Simulation summary

1. reaction Co(EtCp)2(g) + 28 H2O(g) → Co(s) + 14 CO2(g) + 37 H2(g): ωB97M(2) with measured sublimation enthalpies (remark: the same calculation in ωB97M-V missed its lab check) ΔH_rxn(298 K) 12.34 eV
2. monoclinic Ga1 In1 O4 Zn1 (space group P2/m), lithium–zinc defect pair (Li_Zn–Zn_Ga), row-wise ordering of Ga and Zn, pseudo-C1 defect with charge q = -1 and electron spin S = 1/2: DD-PBE0 on HSE06 geometries spin population summed over all Ga atoms 0.00 electrons, spin population summed over all In atoms 0.00 electrons, spin population summed over all Li atoms -0.01 electrons, spin population summed over all O atoms 1.01 electrons, spin population summed over all Zn atoms 0.00 electrons